First-principles data

[DD-r2SCAN] wurtzite AlN (P6₃mc, hexagonal), V_Al-Zn_Al, lowest formation energy configuration for each q (remark: the spin is unsure; not checked against measurements): lowest principal elastic dipole moment at charge 0 (positive sign: defect expands the lattice) = 12.0 eV, middle principal value of the elastic dipole tensor P_ij at q = 0 (positive = expands the crystal) = 13.6 eV, maximum eigenvalue of the elastic dipole tensor P_ij for q = 0 (positive = expansive) = 13.9 eV
[DD-r2SCAN] wurtzite GaN (P6₃mc, hexagonal), P_N-Cd_Ga, lowest formation energy configuration for each q (remark: not checked against measurements): lowest principal elastic dipole moment at charge 0 (positive sign: defect expands the lattice) = 20.5 eV, middle principal value of the elastic dipole tensor P_ij at q = 0 (positive = expands the crystal) = 30.1 eV, maximum eigenvalue of the elastic dipole tensor P_ij for q = 0 (positive = expansive) = 31.3 eV
[HSE06 hybrid DFT] monoclinic ZrO2 (P21/c), Mg on Zr's site next to Ti on Zr's site, in its lowest form at each charge (remark: not checked against measurements): lowest principal elastic dipole moment at charge 0 (positive sign: defect expands the lattice) = -13.9 eV, middle principal value of the elastic dipole tensor P_ij at q = 0 (positive = expands the crystal) = -8.9 eV, maximum eigenvalue of the elastic dipole tensor P_ij for q = 0 (positive = expansive) = -0.6 eV
[DD-r2SCAN] theta-Al2O3 (C2/m), Hf on Al's site next to N on O's site, in its lowest form at each charge (remark: not checked against measurements): lowest principal elastic dipole moment at charge 0 (positive sign: defect expands the lattice) = 15.3 eV, middle principal value of the elastic dipole tensor P_ij at q = 0 (positive = expands the crystal) = 18.3 eV, maximum eigenvalue of the elastic dipole tensor P_ij for q = 0 (positive = expansive) = 19.6 eV
[r2SCAN meta-GGA] cubic Sc₂O₃, point defect Caᵢ, lowest-energy structure on the migration pathway (remark: not checked against measurements): lowest principal elastic dipole moment at charge +2 and E_F = E_v (positive sign: defect expands the lattice) = 15.6 eV, intermediate principal value of the elastic dipole tensor (positive = expansive) for charge state +2, Fermi level at the VBM = 16.2 eV, elastic dipole tensor, max. principal value (q = +2, E_F at VBM, > 0 for expansion) = 16.2 eV
[DD-r2SCAN] zinc-blende GaAs (F-43m, cubic), O_As-Be_Ga, lowest formation energy configuration for each q: lowest principal elastic dipole moment at charge 0 (positive sign: defect expands the lattice) = -16.0 eV, middle principal value of the elastic dipole tensor P_ij at q = 0 (positive = expands the crystal) = -16.0 eV, maximum eigenvalue of the elastic dipole tensor P_ij for q = 0 (positive = expansive) = -2.8 eV
[DFT (PBEsol)] osbornite (TiN), point defect S_Ti (remark: not checked against measurements): lowest principal value of the force dipole tensor (positive when it dilates the crystal) = 3.2 eV, second-largest principal component of the elastic dipole tensor (positive if the defect expands the lattice) = 3.2 eV, maximum eigenvalue of the elastic dipole tensor P_ij (positive = expansive) = 7.1 eV
[DD-r2SCAN] rock-salt MgO, Ti_Mg-F_O, lowest formation energy configuration for each q (remark: the supercell may bias an open shell's anisotropy; a doubtful electronic state; not checked against measurements): lowest principal elastic dipole moment at charge 0 (positive sign: defect expands the lattice) = 6.0 eV, middle principal value of the elastic dipole tensor P_ij at q = 0 (positive = expands the crystal) = 9.0 eV, maximum eigenvalue of the elastic dipole tensor P_ij for q = 0 (positive = expansive) = 9.0 eV
[DD-r2SCAN] monoclinic Ga₂O₃, Si_Ga-Fe_Ga, lowest formation energy configuration for each q (remark: the supercell may bias an open shell's anisotropy; not checked against measurements): lowest principal elastic dipole moment at charge +1 and E_F = E_v (positive sign: defect expands the lattice) = -4.2 eV, intermediate principal value of the elastic dipole tensor (positive = expansive) for charge state +1, Fermi level at the VBM = -3.6 eV, elastic dipole tensor, max. principal value (q = +1, E_F at VBM, > 0 for expansion) = -1.8 eV
[DFT (PBEsol)] rutile SnO2 (P42/mnm), interstitial Ag, in the lowest form on its migration path (remark: the supercell may bias an open shell's anisotropy; not checked against measurements): lowest principal elastic dipole moment at charge +2 and E_F = E_v (positive sign: defect expands the lattice) = 12.2 eV, intermediate principal value of the elastic dipole tensor (positive = expansive) for charge state +2, Fermi level at the VBM = 15.3 eV, elastic dipole tensor, max. principal value (q = +2, E_F at VBM, > 0 for expansion) = 20.4 eV
[HSE06 hybrid DFT] monoclinic HfO₂ (P2₁/c, monoclinic), Ta_Hf-Mg_Hf, lowest formation energy configuration for each q (remark: the supercell may bias an open shell's anisotropy; not checked against measurements): lowest principal elastic dipole moment at charge -2 and E_F = E_v (positive sign: defect expands the lattice) = -6.1 eV, intermediate principal value of the elastic dipole tensor (positive = expansive) for charge state -2, Fermi level at the VBM = -3.5 eV, elastic dipole tensor, max. principal value (q = -2, E_F at VBM, > 0 for expansion) = 4.8 eV
[r2SCAN meta-GGA] diamond cubic Si, Te_Si-In_Si, lowest formation energy configuration for each q: lowest principal elastic dipole moment at charge +1 and E_F = E_v (positive sign: defect expands the lattice) = 13.3 eV, intermediate principal value of the elastic dipole tensor (positive = expansive) for charge state +1, Fermi level at the VBM = 15.4 eV, elastic dipole tensor, max. principal value (q = +1, E_F at VBM, > 0 for expansion) = 15.4 eV
[DFT (PBEsol)] α-quartz GeO₂ (P3₁21, trigonal), V_O-S_O, lowest-energy structure on the migration pathway (remark: a rival form or path lies close; depends on the cell's size; not checked against measurements): lowest principal elastic dipole moment at charge +2 and E_F = E_v (positive sign: defect expands the lattice) = -7.3 eV, intermediate principal value of the elastic dipole tensor (positive = expansive) for charge state +2, Fermi level at the VBM = 2.0 eV, elastic dipole tensor, max. principal value (q = +2, E_F at VBM, > 0 for expansion) = 7.3 eV
[HSE06 hybrid DFT] wurtzite BeO (P6₃mc, hexagonal), Li_Be-F_O, lowest formation energy configuration for each q (remark: the pair may not be bound; not checked against measurements): lowest principal elastic dipole moment at charge -2 and E_F = E_v (positive sign: defect expands the lattice) = 14.9 eV, intermediate principal value of the elastic dipole tensor (positive = expansive) for charge state -2, Fermi level at the VBM = 18.8 eV, elastic dipole tensor, max. principal value (q = -2, E_F at VBM, > 0 for expansion) = 29.8 eV
[r2SCAN meta-GGA] wurtzite ZnO, Hᵢ-Ag_Zn, lowest formation energy configuration for each q (remark: not checked against measurements): lowest principal elastic dipole moment at charge +1 and E_F = E_v (positive sign: defect expands the lattice) = 8.5 eV, intermediate principal value of the elastic dipole tensor (positive = expansive) for charge state +1, Fermi level at the VBM = 13.4 eV, elastic dipole tensor, max. principal value (q = +1, E_F at VBM, > 0 for expansion) = 15.5 eV
[DD-r2SCAN] cubic BAs (F-43m), Cr on B's site, in its lowest form at each charge (remark: not checked against measurements): lowest principal elastic dipole moment at charge -1 and E_F = E_v (positive sign: defect expands the lattice) = 7.7 eV, intermediate principal value of the elastic dipole tensor (positive = expansive) for charge state -1, Fermi level at the VBM = 19.1 eV, elastic dipole tensor, max. principal value (q = -1, E_F at VBM, > 0 for expansion) = 19.1 eV
[r2SCAN meta-GGA] 4H-SiC, Sc_Si-Cl_C, lowest formation energy configuration for each q (remark: not checked against measurements): lowest principal elastic dipole moment at charge +2 and E_F = E_v (positive sign: defect expands the lattice) = 6.9 eV, intermediate principal value of the elastic dipole tensor (positive = expansive) for charge state +2, Fermi level at the VBM = 36.6 eV, elastic dipole tensor, max. principal value (q = +2, E_F at VBM, > 0 for expansion) = 36.6 eV